Task: estimate the r2SCAN result for ordered Ba2.5Sr0.5MgSi2O8 (#12).
Answer: formation enthalpy -3.21 eV per atom

Q: What does r2SCAN give for Sn2Ti3C2 (#166)?
A: The formation enthalpy is -0.62 eV per atom.

Q: What does r2SCAN give for Pd3B (#14) (spin-unpolarized)?
A: The formation enthalpy is -0.26 eV per atom.

Q: What does r2SCAN give for lithium borocarbide (#64)?
A: The formation enthalpy is -0.24 eV per atom.

Q: What does r²SCAN+U+rVV10 give for Cu2Gd3CsO6 (#166)?
A: The formation enthalpy is -2.68 eV per atom.

Task: estimate the r²SCAN+rVV10 result for La3LiN (#221).
Answer: formation enthalpy -0.57 eV per atom

Task: estimate the r2SCAN result for ScZr3C4 (I4/mmm).
Answer: formation enthalpy -0.85 eV per atom

Q: What does r2SCAN give for lutetium scandate (#73)?
A: The formation enthalpy is -3.84 eV per atom.

Q: What does r²SCAN+rVV10 give for ordered InAs0.5P0.5 (#122)?
A: The formation enthalpy is -0.35 eV per atom.

Q: What does r2SCAN give for SnTi3Mn2O12 (#113)?
A: The formation enthalpy is -2.61 eV per atom.

Task: estimate the r2SCAN result for IrTiGe (#216).
Answer: formation enthalpy -0.73 eV per atom

Task: estimate the r2SCAN result for diphosphorus pentoxide (#92).
Answer: formation enthalpy -2.09 eV per atom
Experiment gives P4O10 (phase not stated) a formation enthalpy of -713.2 kcal/mol (298 K, relative to white phosphorus).